## orthorhombic As3Ge3K2 (space group Pnnm, No. 58)
r2SCAN+rVV10 results
electron effective mass: 1.20 electron masses

## C19H11Cl2MnN3 (space group P-1)
r2SCAN+rVV10 results
electron effective mass: 2.90 electron masses